Calculated properties

[HISS + transition-state theory with r²SCAN prefactors] H₂ interstitial in amorphous Ga₂O₃, mean of void-adjacent sites (remark: a learned potential made the glass; not checked against measurements): log10 of the lowest-barrier hop's rate per second (charge 0, H2 moves to another place, at 100 °C) = -7.8, log10 of the lowest-barrier hop's rate per second (charge 0, H2 moves to another place, at 250 °C) = -2.2, log10 of the lowest-barrier hop's rate per second (charge 0, H2 moves to another place, at 400 °C) = 0.9
[HSE06 (relaxed in HSE06) + transition-state theory with r²SCAN prefactors] 2H-filled V_O in a-InGaZnO₄ (cooled at 270 K/ps), average over sites (remark: a learned potential made the glass; not checked against measurements): log10 of the lowest-barrier hop's rate per second (charge 0, from two H on metals to one H on metal and a hydroxyl, at 100 °C) = -3.2, log10 of the lowest-barrier hop's rate per second (charge 0, from two H on metals to one H on metal and a hydroxyl, at 250 °C) = 1.5, log10 of the lowest-barrier hop's rate per second (charge 0, from two H on metals to one H on metal and a hydroxyl, at 400 °C) = 4.2